Rb2Ni3S4 (space group Fmmm), neutral S vacancy, 36-atom cell by GW (G₀W₀@PBEsol) => calculated largest energy gap near the Fermi level 1.489 eV, calculated E_LUMO − E_HOMO 1.489 eV
MgAl6HfN8 (space group C2/m), In substituting for Al (site 1 of 3), 1 in 12 by B1WC => calculated largest energy gap near the Fermi level 2.576 eV, calculated E_LUMO − E_HOMO 2.576 eV
B-tantala (space group C2/c, No. 15), point defect Ga_Ta, Ga doping level: 12.5% by DFT-HSE06 => calculated largest energy gap near the Fermi level 2.267 eV, calculated E_LUMO − E_HOMO 2.267 eV, net spin magnetisation per cell 2 Bohr magnetons, highest spin magnetic moment among all atomic sites 0.822 Bohr magnetons; vs lab value: undoped Ta2O5 (phase not stated): band gap 3.9 eV
Zn4Mg3O7 (space group C2, No. 5), neutral point defect V_Mg (site 2 of 2), periodic cell with 28 atoms by DSH (remark: doubtful) => calculated largest energy gap near the Fermi level 2.303 eV
half-Heusler lithium zinc arsenide (space group F-43m, No. 216) by DD-r2SCANH => calculated largest energy gap near the Fermi level 1.723 eV, calculated E_LUMO − E_HOMO 1.723 eV; vs lab value: band gap 1.51 eV
stannite CdCu2SiTe4, point defect Pt_Cd, 1 of 4 replaced by DFT-r2SCAN => calculated largest energy gap near the Fermi level 0.453 eV, calculated E_LUMO − E_HOMO 0.000 eV
Y2GeCl2 (space group R-3m, No. 166), neutral point defect V_Cl, periodic cell with 35 atoms by r2SCAN+D3(BJ) => calculated largest energy gap near the Fermi level 0.376 eV, calculated E_LUMO − E_HOMO 0.000 eV
fergusonite lutetium niobate, point defect S_O (3-fold site), 1 of 16 replaced by HISS => calculated largest energy gap near the Fermi level 4.478 eV, calculated E_LUMO − E_HOMO 4.478 eV